Cu2RhCoAl4 (P4/mmm) was studied in DFT-PBE, where its volume equals 12.9 Å³/atom.
GaAlN2 (No. 156) (ordering with P3m1 symmetry, 33% of pairs unlike) was studied in HSE06@PBE, where its calculated band gap equals 3.85 eV.